DFT results

monoclinic hafnium zirconium nickel silicide (HfZrNi<sub>2</sub>Si<sub>4</sub>) (#6) by DFT (LDA) -> average of the 7 shortest interatomic distances from the Ni site 2.424 angstrom
monoclinic zirconium nickel silicide (Zr<sub>3</sub>NiSi<sub>4</sub>) (#6) by DFT-PBEsol -> average of the 7 shortest interatomic distances from the Ni site 2.466 angstrom